Calculated properties

wurtzite AlN(0001) capacitor with short-circuited Pt(111) electrodes, 8 cation planes thick, fcc Pt strained to fit the film, abrupt single-domain model, with 1 N added for each outermost cation at its top interface, polarized toward the top interface by r2SCAN+rVV10 (remark: not checked against measurements; an electrode reconstructed) → zero-field surface-normal polarization of the local structure at mid-thickness (layered hexagonal P6₃/mmc phase taken as P = 0) 131.9 μC cm⁻², D at the film center 129.2 μC cm⁻², out-of-plane strain at the film centre with respect to bulk constrained to the same in-plane lattice -0.3 %
CH3N(CH)CH2(ads) → CH3N(CH)CH(ads) + H(ads) on the Pt(111) surface by rev-vdW-DF2 (remark: not checked against measurements) → energy of reaction with all species adsorbed separately 0.00 eV
InGaZnO4 (amorphous, surface OH: 6.9 nm⁻²), band of the bend of OH bonded to Ga and In (the highest in wavenumber of 4 such; one mode per cell) at the reacting site before the step O-SiH2(NEt2)* + H2O → O-SiH2(OH)* + HNEt2 (earlier: SiH2(NEt2)2 binds at O-H and loses NEt2 as HNEt2), 1.2 nm² cell by rev-vdW-DF2 (remark: not checked against measurements; one small patch, and a learned potential made the glass) → IR band intensity per simulation cell (electric field along the surface normal) 11 km/mol
α-aluminum(III) oxide, complex of F at the O position and C at the Al position, charge +3, C1 symmetry by RPBE at r2SCAN's lattice → average C–O bond length over 3 bonds to the defect C 1.306 angstrom, average F–Al bond length over 2 bonds to the defect F 1.876 angstrom